Compound & Case & Functional & Remark & Ec (intrinsic, max. path slope, forward) [MV/cm] & Ideal coercive field from the steepest point of the switching energy profile, backward [MV/cm] \\
\hline
oxygen-deficient ferroelectric o-phase ZrO2 (Pca2_1), uncompensated, O-site vacancy fraction 3.12% & biaxially strained (-2%) (001) film, Zr32O62 cell, single-domain polarization reversal passing through the tetragonal phase & r2SCAN+rVV10 & this method missed its lab check; real films switch at far lower fields & 11.7 & 11.5 \\